Calculated properties

Crystal  Space group  Case  Functional  Remark  Result  lab value
tetragonal Lu5Co4Cu  #123  -  PBEsol  -  formation enthalpy -0.23 eV/atom  -
rhombohedral Hg5Se4Te  #160  -  PBEsol  -  lowest ω_opt(Γ) (< 0 if imaginary) 15.92 cm-1  -
rhombohedral LaInS2  #166  -  HSE12  -  calculated energy band gap 0.78 eV  -
tetragonal Rb2CaCl2I2  #139  (001)-plane biaxial strain: +2%  r2SCAN  -  cell volume per atom 39.6 Å^3/atom  -
Cu4Si  I4/m  -  optPBE-vdW  -  calculated energy band gap 0.00 eV  -
orthorhombic In4AlSb5  #44  -  PBEsol  -  VRH shear modulus G 22.17 GPa; Hill-averaged Young's modulus 57.06 GPa; Poisson's ratio (Voigt–Reuss–Hill average) 0.287; estimated Vickers hardness (empirical correlation) 3.348 GPa; polycrystalline longitudinal sound velocity 3.692 km/s; S-wave velocity of the polycrystalline material 2.019 km/s  -
Ca6Mg2Cu3Ag  I4mm  -  PBEsol  -  incompressibility 34 GPa  -
orthorhombic LaScPt2Zn  #22  -  PBEsol  -  cell volume per atom 20.3 Å^3/atom  -
monoclinic K2GeSeTe  #11  -  PBEsol  -  S-wave velocity of the polycrystalline material 1.448 km/s; Debye characteristic temperature from elastic data 147.2 K  -
rhombohedral Hg3ZnSTe3  #160  -  HSE06  -  calculated energy band gap 0.00 eV  -
tetragonal LaAg4Zn2  #139  -  PBEsol  -  incompressibility 94 GPa  -
weberite-type Y3TaO7  #20  -  r2SCAN  -  lowest ω_opt(Γ) (< 0 if imaginary) 86.23 cm-1; mean electronic dielectric constant ε∞ 4.189; isotropically averaged refractive index n(λ → ∞) 2.047  -
orthorhombic HfZrO4  #65  -  PET-MAD-S 1.6 (machine-learned potential)  -  average lattice thermal conductivity at room temperature 20.08 W m-1 K-1; isotropic average of the lattice thermal conductivity tensor at room temperature in the absence of isotopic disorder 20.27 W m-1 K-1  -
monoclinic Y2ZrN3  #12  -  r2SCAN  -  DOS within ~0.4 eV of EF 0.183 states/eV per atom  -
AgAlSTe  I212121  -  PET-MAD-S 1.6 (machine-learned potential)  -  cell volume per atom 25.6 Å^3/atom  -
PNO  I212121  -  PBEsol  without LO-TO splitting  highest-frequency Γ mode without LO–TO splitting 1252 cm-1  -
monoclinic SnBr2  #12  -  BEEF-vdW  -  calculated Eg^dir 2.457 eV  SnBr2 (Pnma): band gap = 3.4 eV
NiAgSn  I4/mmm  -  HSE12s  -  calculated energy band gap 0.00 eV  -
tetragonal MoRh  #123  -  optB88-vdW  without LO-TO splitting  highest-frequency Γ mode without LO–TO splitting 183 cm-1  -
monoclinic LaYTa2O8  #3  (001)-plane biaxial strain: +2.4%  r2SCAN  -  cell volume per atom 13.5 Å^3/atom  -
tetragonal Ru2GeZn  #123  -  PBEsol  -  incompressibility 219 GPa  -
rhombohedral Rb2AuBr  #166  in the unit cell of Rb2AuCl  GAM  -  static εr 5.1  -
tetragonal PbCu2O2  #141  -  TM  -  CBM effective mass 0.33 m_0  -
rhombohedral CsK2InCl6  #148  -  Hartree-Fock  -  VRH shear modulus G 6.00 GPa; Hill-averaged Young's modulus 15.61 GPa; elastic constant C11 22.77 GPa; elastic constant C12 10.06 GPa; elastic constant C13 7.73 GPa; elastic constant C33 21.20 GPa  -